Ni2InAlO5 (P-1) by r2SCAN+U (remark: the magnetic order is undecided) → net magnetic moment μ 0.22 μB per atom
perovskite dysprosium chromite by r2SCAN+U (remark: 4f moments left out) → net magnetic moment μ 0.00 μB per atom
monoclinic iron(II) oxide (FeO) (No. 15) by HSE06 → net magnetic moment μ 0.00 μB per atom
monoclinic BiSbPo2Te (No. 11) by r2SCAN+rVV10 → net magnetic moment μ 0.00 μB per atom
rhombohedral Tc3AlCu3YO12 (No. 148) by r2SCAN+U → net magnetic moment μ 0.30 μB per atom
orthorhombic cobalt arsenate (Co3(AsO4)2) (No. 64) by r2SCAN+U → net magnetic moment μ 0.00 μB per atom
Mn2Co4Ga (Pmmn) by r²SCAN → net magnetic moment μ 1.63 μB per atom
Pt3InAs5 (Iba2) by r2SCAN+rVV10 → net magnetic moment μ 0.00 μB per atom